Sb on Mo's site in amorphous Mo2C, mean over sites by PBEsol on r²SCAN geometries (remark: not checked against measurements; a learned potential made the glass; some hops differ from the host atom's; sites were chosen for an easy hop of the host's atom) → binding energy to a neighboring Mo vacancy (positive = attractive) 0.64 eV